| Formula | Space group | System | Theory | Remark | Calculated band gap [eV] |
|---|---|---|---|---|---|
| ZrSiC2 | P3m1 | - | PBE | - | 0.28 |
| rhombohedral PbCdSeTe | R3m | fixed HgCdSeTe cell | PBE | - | 0.00 |
| zinc(II) oxide (ZnO) | - | sheet | PBEsol+D3 | - | 0.72 |
| SnGeS2Se2 | P3m1 | - | rVV10 | doubtful: the gap is so narrow that the bands may be crossed or inverted | 0.05 |
| hexagonal V3As2Se3 | P-62m | shear strain of +3% between the [0001] and [1-100] directions | PBEsol | not the ground state | 0.00 |
| monoclinic KInP2S7 | C2 | +3% (010) biaxial strain, out-of-plane dimension fixed | HSE06@PBE | - | 3.05 |
| monoclinic Ag2GaAlO4 | Pc | - | r2SCAN | - | 0.93 |
| ordered Mo0.5W0.5S2 | - | sheet, biaxial strain ε∥ = +6% | PBEsol | - | 0.63 |
| L11 PtPd | R-3m | -2% (0001) biaxial strain | MS2 | - | 0.00 |
| monoclinic HfPtS4 | P2/m | - | GW (G0W0 from PBE) | - | 1.33 |
| monoclinic W2SSe2Te | Cm | shear strain of +3.6% between the [001] and [010] directions | r²SCAN+rVV10 | - | 0.95 |
| tetragonal TaVCN | P4/mmm | - | PBE | - | 0.00 |
| KAg2SbS4 | I-42m | - | PBE0 | - | 2.02 |
| trigonal ordered In0.25Ga0.75Se | P3m1 | - | HSE06@PBE | - | 1.23 |
| trigonal ordered CdSe0.5Te0.5 | P3m1 | - | PBE0 | - | 1.45 |
| trigonal SbB2N3 | P3m1 | fixed AlB2N3 cell | rev-vdW-DF2 | - | 0.00 |